First-principles data

r2SCAN+SOC gives Ba2CuAu intermetallic in R3m a heat of formation of -0.41 eV per atom.
PBEsol predicts that CuCdGaS3 (copper cadmium gallium sulfide) in Cm has a heat of formation of -0.61 eV per atom.
optB88-vdW gives YIn2GaN4 (yttrium indium gallium nitride) in Pmm2 (remark: doubtful: it includes the strain energy of another functional's geometry) a heat of formation of -0.56 eV per atom.
HSE06 gives La2RhNi2 in Immm a heat of formation of -0.48 eV per atom.
HSE06 gives TiRuGa in Imma (remark: doubtful: it includes the strain energy of another functional's geometry) a heat of formation of -0.44 eV per atom.
LDA+SOC gives La2Zn3Cd in P-6m2 (remark: doubtful: it includes the strain energy of another functional's geometry) a heat of formation of -0.28 eV per atom.
HSE06 gives In2HfO5 (indium hafnium oxide) in Cmcm (remark: doubtful: it includes the strain energy of another functional's geometry) a heat of formation of -2.33 eV per atom.
LDA predicts that MgTi2Sn intermetallic in P4/mmm has a heat of formation of -0.23 eV per atom.
r²SCAN predicts that ordered Cd0.2Hg0.6Zn0.2Se in Imm2 has a heat of formation of -0.46 eV per atom.
PBEsol predicts that V2Nb2CN3 in P4mm has a heat of formation of -0.97 eV per atom.
r2SCAN+D3(BJ)-ATM predicts that Rb2TiF4Cl2 in C2/m has a heat of formation of -3.07 eV per atom.
MACE-MPA-0 (machine-learned potential) gives LiNaSO4 in I-4 a heat of formation of -2.01 eV per atom.